Calculated properties

According to r2SCAN+rVV10, MgHf2Ti2Hg4B4 [P-3m1] (partner: SrTiO3(001)) has a work of adhesion to SrTiO3(001) by r2SCAN+rVV10 of 0.93 J/m².
At the r2SCAN+rVV10 level, L12 Pt3In [Pm-3m] (partner: SrTiO3(001)) shows a work of adhesion to SrTiO3(001) by r2SCAN+rVV10 of 1.83 J/m².